r2SCAN run on Sn4PdRuCa2 [Amm2, #38], 119Sn nuclear gamma resonance (NGR) spectrum finished: mean isomer shift δ with respect to CaSnO3 or SnO2 = 1.90 mm/s
r2SCAN+rVV10 run on Sn6TiF16 [C2/c, #15], 119Sn nuclear gamma resonance (NGR) spectrum finished: mean isomer shift δ with respect to CaSnO3 or SnO2 = 3.70 mm/s
r2SCAN run on CaIn2Sn6 [C2/m], 119Sn Mössbauer spectrum finished: mean isomer shift δ with respect to CaSnO3 or SnO2 = 2.60 mm/s
r2SCAN+rVV10 run on Sn3RbCl7 [C2/m, #12], 119Sn nuclear gamma resonance (NGR) spectrum finished: mean isomer shift δ with respect to CaSnO3 or SnO2 = 4.36 mm/s
r2SCAN run on Sn2S3O12 [R-3, #148], 119Sn nuclear gamma resonance (NGR) spectrum finished: mean isomer shift δ with respect to CaSnO3 or SnO2 = 2.07 mm/s
r2SCAN run on SnGdLi [P6_3mc, #186], 119Sn nuclear gamma resonance (NGR) spectrum finished: mean isomer shift δ with respect to CaSnO3 or SnO2 = 1.78 mm/s
r2SCAN run on Mn3Ti3Sn2O16 [Cm], 119Sn Mössbauer spectrum finished: mean isomer shift δ with respect to CaSnO3 or SnO2 = 0.16 mm/s
r2SCAN run on Ba3In4Sn4 [Immm], 119Sn Mössbauer spectrum finished: mean isomer shift δ with respect to CaSnO3 or SnO2 = 2.28 mm/s
r2SCAN run on Sn2Ni2Sb [P2_1/m, #11], 119Sn nuclear gamma resonance (NGR) spectrum finished: mean isomer shift δ with respect to CaSnO3 or SnO2 = 2.16 mm/s
r2SCAN run on Sn6Nb6Sc [P6/mmm, #191], 119Sn nuclear gamma resonance (NGR) spectrum finished: mean isomer shift δ with respect to CaSnO3 or SnO2 = 1.80 mm/s
r2SCAN run on Sn3CaSr6N2 [Cmmm, #65], 119Sn nuclear gamma resonance (NGR) spectrum finished: mean isomer shift δ with respect to CaSnO3 or SnO2 = 1.98 mm/s
r2SCAN run on Sr2AgSn5 [I4mm], 119Sn Mössbauer spectrum finished: mean isomer shift δ with respect to CaSnO3 or SnO2 = 2.43 mm/s
r2SCAN run on Sn2AuRhLa [P4/nmm, #129], 119Sn nuclear gamma resonance (NGR) spectrum finished: mean isomer shift δ with respect to CaSnO3 or SnO2 = 1.71 mm/s
r2SCAN run on Ca3RhSn3 [C2/m], 119Sn Mössbauer spectrum finished: mean isomer shift δ with respect to CaSnO3 or SnO2 = 1.93 mm/s
r2SCAN run on Sn2MgAgSe4 [P2/m, #10], 119Sn nuclear gamma resonance (NGR) spectrum finished: mean isomer shift δ with respect to CaSnO3 or SnO2 = 3.43 mm/s
r2SCAN run on Sn4Pd3NiCa2 [P-4m2, #115], 119Sn nuclear gamma resonance (NGR) spectrum finished: mean isomer shift δ with respect to CaSnO3 or SnO2 = 1.79 mm/s